First-principles data

a 4-atom Bi cluster on β-Si3N4(10-10) with 4.5 NH2 and 4.5 NH per nm², lowest flat-lying form by r2SCAN+rVV10 → minimum Bi–Bi distance within the cluster 2.90 Å, nearest-neighbor distance to a surface N atom 2.52 Å, Q$_{Bader}$ of the cluster -0.05 e, cluster-projected net spin moment, Hirshfeld scheme 0.0 μB, adhesion energy relative to the free cluster frozen in its supported geometry (positive = bound) 1.41 eV
Mo(110)/amorphous SiO$_2$/Mo(110) with an excess of 1.8 O atoms nm⁻², Mo atom (bonded to 1 C at 1.96 Å, 1 O at 2.22 Å and 6 Mo at 2.58 to 3.31 Å; bonded to the added C; in the electrode's outer plane) at interstitial C (0.3 Å outside the electrode's outer plane) in a stack by PBEsol ΔSCF on r2SCAN geometries (remark: atoms' shifts narrowly missed their lab check; one small model of the interface; the stack has a lower, rebuilt form) → XPS binding-energy shift of Mo 3d from the same atom's defect-free value 0.25 eV, initial-state term of ΔE$_B$(Mo 3d) relative to the same atom in the defect-free model 0.19 eV, final-state relaxation contribution to the Mo 3d BE shift vs. the same atom with no defect 0.06 eV